Simulation summary

linear response in PBEsol predicts that C15 Ni2Ca (space group Fd-3m, no. 227) has an electron-phonon coupling strength of 0.20.